Simulation summary

Task: estimate the PBEsol+SOC result for V4Se5S3 in Cm.
Answer: density of states within about 0.4 eV of the Fermi level 0.620 states/eV per atom, largest spin moment on one atom 0.909 μB and largest orbital moment on one atom, in size 0.010 μB

Task: estimate the DFT (PBEsol) result for Ba3Sc2ZrO9 (barium scandium zirconium oxide) in #164.
Answer: density of states within about 0.4 eV of the Fermi level 0.803 states/eV per atom

Q: What does hybrid DFT (HSE06) give for Ta5TiN6 (tantalum titanium nitride) in #44?
A: The density of states within about 0.4 eV of the Fermi level is 0.104 states/eV per atom.

Task: estimate the optB86b-vdW result for the Y-Hf-Zr-Zn compound Y4HfZrZn6 in #12.
Answer: density of states within about 0.4 eV of the Fermi level 0.923 states/eV per atom

Q: What does DFT (PBEsol) give for Al6N4PAs in #156 (with the lattice vectors of Ga6N4PAs)?
A: The density of states within about 0.4 eV of the Fermi level is 0.123 states/eV per atom.

Task: estimate the DFT (r2SCAN) result for Cu3SbS4 in #215.
Answer: density of states within about 0.4 eV of the Fermi level 0.309 states/eV per atom

Q: What does HSEsol give for Ti3V3Mo2WCo3 in #44?
A: The density of states within about 0.4 eV of the Fermi level is 0.407 states/eV per atom and the energy of mixing from TiVMoCo and TiVWCo in the F-43m structure is -0.704 meV/atom.

Task: estimate the vdW-DF-cx result for the Sr-Co-Al-Ga compound SrCo3AlGa in #194.
Answer: density of states within about 0.4 eV of the Fermi level 1.208 states/eV per atom, spin polarisation near the Fermi level -51.31 % and largest spin moment on one atom 0.694 μB

Task: estimate the DFT (PBEsol) result for the Ni-Ag-Au-In compound Ni3AgAu2In6 in #148 (biaxially strained by +4.5% in the (0001) plane, cell otherwise fixed).
Answer: density of states within about 0.4 eV of the Fermi level 0.493 states/eV per atom, energy relative to the unstrained cell 44.02 meV/atom and mean in-plane stress, positive in tension 7.161 GPa

Q: What does DFT (PBEsol) give for Sc6Sb2PS3 in C2/m?
A: The density of states within about 0.4 eV of the Fermi level is 0.416 states/eV per atom, the shear modulus (Hill average) is 53.81 GPa, the Young's modulus (Hill average) is 134.4 GPa, the Poisson's ratio (Hill average) is 0.249, the longitudinal speed of sound in a polycrystal is 5.967 km/s and the transverse speed of sound in a polycrystal is 3.451 km/s.

Q: What does hybrid DFT (HSE06) give for Ta2WMo in P4/mmm?
A: The density of states within about 0.4 eV of the Fermi level is 0.665 states/eV per atom.

Task: estimate the r2SCAN+rVV10 result for V3ZnC2 (vanadium zinc carbide) in #194.
Answer: density of states within about 0.4 eV of the Fermi level 0.532 states/eV per atom

Q: What does DFT (LDA) give for Zn2Ga2Sn2Sb5P in #5?
A: The density of states within about 0.4 eV of the Fermi level is 0.141 states/eV per atom.

Task: estimate the AM05 result for Zr2SiGe in Pmn21.
Answer: density of states within about 0.4 eV of the Fermi level 0.316 states/eV per atom

Task: estimate the AM05 result for the V-Ru-Co-Pt compound VRuCoPt in #47.
Answer: density of states within about 0.4 eV of the Fermi level 0.879 states/eV per atom

Q: What does DFT (r2SCAN) give for CaZn in Pm-3m?
A: The density of states within about 0.4 eV of the Fermi level is 0.628 states/eV per atom and the highest zone-centre vibration of the computed cell is 179.6 cm⁻¹.